DFT (r2SCAN) run on Sn1 Ti8 (No. 139), neutral Sn_Ti center (next to 1 Sn and 11 Ti), supercell of 27 atoms finished: average outward relaxation of the first-neighbor shell around the defect = 0.034 Å, displacement d_max of the most displaced host atom = 0.095 Å
DFT (PBEsol) run on rock-salt tin selenide (No. 225) finished: Voigt–Reuss–Hill shear modulus = 32.22 GPa, E_VRH = 80.88 GPa, C11 = 144.6 GPa, C12 = 10.28 GPa, C44 = 18.74 GPa, Poisson's ratio (Voigt–Reuss–Hill average) = 0.255; vs lab value: SnSe (Pnma): shear modulus 9.7 GPa (ultrasonic pulse echo); SnSe (α, Pnma): Young's modulus 39 GPa, Poisson's ratio 0.22
WC run on c-Zr3N4 (I-43d), Co substituting for Zr, 1 in 12 (remark: doubtful: the moment doesn't fit the electron count, so bands are partly filled on this k-mesh) finished: total spin moment ms of the cell = 0.818 Bohr magnetons, largest local magnetic moment (spin contribution) = 0.579 Bohr magnetons
DFT-LDA run on Ba4 Cu1 Mg2 Rh1 (No. 187), neutral Mg_Cu center, supercell of 32 atoms finished: electronic density of states near the Fermi level (within about 0.4 eV) = 1.005 states/eV per atom
DFT (PBEsol) run on Pd4Te (Fdd2), (010) surface, 13.2 Å film finished: E_surf = 0.87 J/m^2
DFT (PBEsol) run on Au3 In2 Sn1, slab cut parallel to the (010) plane, slab thickness of about 8 Å, surface indexed in the ordered cell (remark: doubtful) finished: electronic density of states near the Fermi level (within about 0.2 eV) = 0.428 states/eV per atom
DFT (PBEsol) run on MgZnS2 (Pmc21) finished: formation energy per atom = -1.10 eV per atom
hybrid DFT (HSE06) run on Al1 In6 Sb7 (No. 1) finished: computed largest energy gap near the Fermi level = 0.647 eV, computed HOMO-LUMO gap = 0.647 eV
DFT (r2SCAN) run on In7P2As4Sb (P1), neutral As-on-P antisite (site 2 of 2), 42-atom cell finished: average outward relaxation of the first-neighbor shell around the defect = 0.061 Å, displacement d_max of the most displaced host atom = 0.062 Å
DFT (PBEsol) run on NbSiSb (P4/nmm) finished: C33 = 276.6 GPa, C44 = 114.8 GPa, Poisson's ratio (Voigt–Reuss–Hill average) = 0.202, polycrystalline longitudinal sound velocity = 6.246 km s⁻¹, polycrystalline transverse sound velocity = 3.816 km s⁻¹, elastic Debye temperature θD = 479.7 K
WC run on Nb1 Ni2 (No. 227) finished: electronic density of states near the Fermi level (within about 0.4 eV) = 1.423 states/eV per atom
PET-OMat-S (machine-learned potential) run on Al1 Cu1 Ir1 Zr1 (No. 216) finished: formation energy per atom = -0.64 eV per atom
HISS run on ordered In1.5Ga0.5NAs(010) surface (No. 8), film thickness 9.6 Å finished: computed direct band gap = 1.445 eV
DFT (r2SCAN) run on Al1 Hf9 In2 (No. 123), neutral Al_In center, 24-atom supercell, referenced to the pure elements finished: defect formation energy = -0.20 eV
PET-MAD-S 1.6 (machine-learned potential) run on Pd3 S4 (No. 227), neutral S_Pd center (6-fold site), supercell of 56 atoms, under sulfur-rich conditions finished: defect formation energy = 1.41 eV
PBEsol+SOC run on YbVO4 (ytterbium orthovanadate) (No. 141) (remark: 4f moments left out) finished: largest local magnetic moment (spin contribution) = 0.000 Bohr magnetons
DFT (PBEsol) run on B1 Ba1 F2 Ga1 O3 (No. 176), Cd_Ga center, sublattice concentration 1/6 finished: total spin moment ms of the cell = 1 Bohr magnetons, largest local magnetic moment (spin contribution) = 0.132 Bohr magnetons
optPBE-vdW run on Ni3 Ta1 (No. 223), neutral v_Ni center, supercell of 32 atoms finished: electronic density of states near the Fermi level (within about 0.4 eV) = 0.822 states/eV per atom
MS-PBEl run on IrPt (P4/nmm), neutral Pt vacancy, 32-atom cell finished: electronic density of states near the Fermi level (within about 0.4 eV) = 1.115 states/eV per atom
DFT (PBEsol) run on Ag1 Cu1 Sc1 Y1 (No. 99), Li_Cu center, sublattice concentration 1/8 finished: electronic density of states near the Fermi level (within about 0.4 eV) = 0.870 states/eV per atom
hybrid DFT (HSE06) run on Hf1 Sc1 Zr6 (No. 38), neutral Zr_Sc center, 32-atom supercell, referenced to the pure elements (remark: doubtful: it includes the strain energy of another functional's geometry) finished: defect formation energy = 0.15 eV
DFT (r2SCAN) run on Ag4 Cu1(001) surface (No. 129), film thickness 19.1 Å finished: electronic density of states near the Fermi level (within about 0.2 eV) = 0.270 states/eV per atom
PET-OMat-S (machine-learned potential) run on Co1 Fe1 Mn1 Ni1(11-20) surface (No. 156), film thickness 3.7 Å finished: E_surf = 2.43 J/m^2
hybrid DFT (HSE06) run on D019 Ni3In, As_In center, sublattice concentration 1/6 finished: spin polarisation in the vicinity of the Fermi level = -27.95 %, largest local magnetic moment (spin contribution) = 0.629 Bohr magnetons
DFT (PBEsol) run on CaPd2InGa, (100) film, about 9 Å thick (on the ordered crystal's own axes), with Al for the outermost Ga finished: electronic density of states near the Fermi level (within about 0.2 eV) = 0.506 states/eV per atom
SevenNet-0 (machine-learned potential) run on TiTa (Cmmm), (100) surface, 6.9 Å film finished: E_surf = 2.02 J/m^2
DFT (r2SCAN) run on sillimanite (Al2SiO5), Ni_Al center (6-fold site), sublattice concentration 1/8 (remark: doubtful) finished: total spin moment ms of the cell = 3 Bohr magnetons
DFT (PBEsol) run on Ga2 Pd1 Ru1, slab cut parallel to the (110) plane, ca. 9 Å thick, outermost gallium exchanged for aluminum finished: computed energy band gap = 0.00 eV
r²SCAN+D3(BJ)-ATM run on Cd1 K1 Na1 S4 Sn1 (No. 82), Au_Cd center, sublattice concentration 1/4 finished: total spin moment ms of the cell = 1 Bohr magnetons, largest local magnetic moment (spin contribution) = 0.316 Bohr magnetons
DFT (PBEsol) run on Rh1 V4 (No. 12) finished: bulk elastic modulus = 226 GPa
MS-B86bl run on Ga2 Ir1 La1 Pt1 (No. 67), Au_Pt center, sublattice concentration 1/6 (remark: doubtful: it includes the strain energy of another functional's geometry) finished: substitution energy E_sub = 0.71 eV
DFT (r2SCAN) run on Fe1 Mn5 Pt4 (No. 38) (remark: doubtful) finished: formation energy per atom = -0.30 eV per atom